{"formula": "Sc6PdGa5", "sg": "Cmmm, orthorhombic", "xc": "DFT (r2SCAN)", "unscreened free-carrier plasma energy ħω_p [eV]": 2.78, "smallest principal value of unscreened ħω_p [eV]": 2.25, "lowest plasmon energy ħω_pl [eV]": 13.93, "solar energy absorption of an opaque layer [%]": 45, "T_vis of a 10 nm film [%]": 23, "width of the hyperbolic frequency range [eV]": 0.00}
{"formula": "Ni2PdAl2", "sg": "P4/mbm", "xc": "DFT (r2SCAN)", "average Bader volume of Ni [Å³]": 16.9, "average Bader volume of Pd [Å³]": 17.6, "average Bader volume of Al [Å³]": 5.8}
{"formula": "AsP", "sg": "P2/m, monoclinic", "xc": "r²SCAN+rVV10", "modulus of rigidity (G) [GPa]": 19.8, "Young's modulus of elasticity [GPa]": 48.2, "Poisson's ratio σ": 0.22, "mass density [g/cm³]": 4.00, "bulk modulus of elasticity [GPa]": 20.5, "universal anisotropy": 6.5}
{"formula": "Cr3(P2O7)2", "sg": "P-1, triclinic", "xc": "r²SCAN+U", "modulus of rigidity (G) [GPa]": 63.2, "Young's modulus of elasticity [GPa]": 154, "Poisson's ratio σ": 0.22, "mass density [g/cm³]": 3.54, "bulk modulus of elasticity [GPa]": 83.9, "universal anisotropy": 0.91}
{"formula": "SrPb2As2", "sg": "R-3m, rhombohedral", "xc": "r²SCAN+rVV10", "Im ε_inter at ħω = 0.5 eV": 1.8, "Im ε_inter at ħω = 0.75 eV": 1.9, "Im ε_inter at ħω = 1 eV": 2.3, "Im ε_inter at ħω = 1.25 eV": 3.3, "Im ε_inter at ħω = 1.5 eV": 7.0, "Im ε_inter at ħω = 2 eV": 9.9}
{"formula": "CaIrSn", "sg": "P-62m", "xc": "DFT (r2SCAN)", "450 nm reflectance [%]": 51, "550 nm reflectance [%]": 57, "633 nm reflectance [%]": 61, "650 nm reflectance [%]": 60}
{"formula": "KZn2(HPO4)(PO4)", "sg": "P-1", "xc": "DFT (r2SCAN)", "CBM effective mass [m0]": 0.54}
{"formula": "KVO2(IO3)2·H2O", "sg": "P212121", "xc": "DFT (r2SCAN)", "incompressibility [GPa]": 26}
{"formula": "Sc8Ag2Sn", "sg": "C2/m, monoclinic", "xc": "DFT (r2SCAN)", "scandium 3d occupation number per atom": 1.9, "EF-referenced center of mass of the occupied Sc 3d partial DOS [eV]": -1.07, "silver 4d occupation number per atom": 9.7, "EF-referenced center of mass of the occupied Ag 4d partial DOS [eV]": -5.40, "tin 5s occupation number per atom": 1.5, "EF-referenced center of mass of the occupied Sn 5s partial DOS [eV]": -7.71}
{"formula": "Ba2FeIrO6", "sg": "P-3m1, trigonal", "xc": "r²SCAN+U", "enthalpy of formation [eV atom⁻¹]": -2.14}
{"formula": "FeScO2Cl2", "sg": "Pmm2, orthorhombic", "xc": "r²SCAN+U+rVV10", "hole mass along the a-axis [m0]": 3.0, "effective mass of holes in the c direction [m0]": 3.5, "hole effective mass along the b axis [m0]": 14}
{"formula": "Y6Si2TeS3", "sg": "C2/m, monoclinic", "xc": "DFT (r2SCAN)", "EF-referenced center of mass of the occupied Te 5p partial DOS [eV]": -4.17, "sulfur 3p occupation number per atom": 4.7, "EF-referenced center of mass of the occupied S 3p partial DOS [eV]": -4.91}